DFT results

Calculations on Na2PdRh2Se6 (C2/m) with r2SCAN yield an average electron effective mass of 0.52 m0.
With r2SCAN, we obtain for rhombohedral Bi2ScInO6 (R3, #146) an average electron effective mass of 0.73 m0.
Calculations on triclinic magnesium hexafluoroantimonate (P-1, #2) with r²SCAN+rVV10 yield an average electron effective mass of 0.80 m0.
Calculations on KNaZnH4 (P21/m) with r2SCAN yield an average electron effective mass of 0.69 m0.
Calculations on C10H12N4O5 (P-1) with r²SCAN+rVV10 yield an average electron effective mass of 6.90 m0.
With r2SCAN, we obtain for rhombohedral Cs4BaV6O18 (R3c, #161) an average electron effective mass of 7.10 m0.
With r²SCAN+rVV10, we obtain for monoclinic Ge3Se2I2 (C2/m, #12) an average electron effective mass of 0.25 m0.
Calculations on tetragonal Ca5As3F (I4/mcm, #140) with r2SCAN yield an average electron effective mass of 0.65 m0.
With HSE06 + SOC, we obtain for monoclinic ZnInGeAs3 (Cm, #8) an average electron effective mass of 0.04 m0.
Calculations on orthorhombic CdPuO4 (Cmmm, #65) with r2SCAN yield an average electron effective mass of 3.60 m0.
With r²SCAN+U+rVV10, we obtain for AgCo2F12 (P-1) an average electron effective mass of 3.90 m0.
With r²SCAN+rVV10, we obtain for orthorhombic BaSr2SnS4 (Imma, #74) an average electron effective mass of 0.49 m0.